DFT results

* LaPrCu2O6 in R-3, 2 + 2 superlattice: DFT (PBEsol) DOS near EF (about ±0.4 eV) 0.815 states/eV per atom, spin polarisation near the Fermi level 62.51 %, maximum local spin moment 1.454 Bohr magnetons
* La2TeSO2 in Aem2, 2 + 2 superlattice: hybrid DFT (HSE06) calculated bandgap 0.76 eV